Computed values

Compound  Space group  Functional  Formation energy from the elements [eV per atom]
VFe<sub>2</sub>Rh<sub>3</sub>  Cmmm, No. 65  r2SCAN  -0.3